Simulation summary

| formula | space group | case | theory | remark | result |
|---|---|---|---|---|---|
| alpha-aluminium oxide | - | nitrogen interstitial, charge +1, spin 1, about C1 symmetry, nucleus: O with 4 Al at 1.84 to 2.01 Å, 2.57 Å from the atom with the most spin | HSE | a lower, rearranged state exists; the ground state is unsure | isotropic ¹⁷O hyperfine coupling a -6.69 MHz; axial ¹⁷O hyperfine coupling b (A∥ = a + 2b) -3.21 MHz; quadrupole coupling eQVzz/h of ¹⁷O 2.67 MHz; field-gradient asymmetry η 0.18; net spin on the atom (in its Voronoi cell) 0.033 electrons; net s spin on the atom (in its PAW sphere) 0.002 electrons |
| monoclinic hafnium dioxide | P2₁/c | hafnium-site molybdenum, charge -3, spin 1/2, about C1 symmetry, nucleus: O with 2 Hf at 1.99 to 2.08 Å and 1 Mo at 2.21 Å, 2.21 Å from the atom with the most spin | PBEsol on HSE06 geometries | this charge is never the stable one | isotropic ¹⁷O hyperfine coupling a 1.65 MHz; axial ¹⁷O hyperfine coupling b (A∥ = a + 2b) -1.39 MHz; quadrupole coupling eQVzz/h of ¹⁷O -2.01 MHz; net spin on the atom (in its Voronoi cell) 0.018 electrons |